We ran PBEsol on r²SCAN+rVV10 geometries on bulk brookite (Pbca) TiO2 (remark: not checked against measurements; these methods wrongly put other TiO2 phases below rutile) and found that its ΔE vs. bulk rutile (P42/mnm) is -41.9 meV per cation.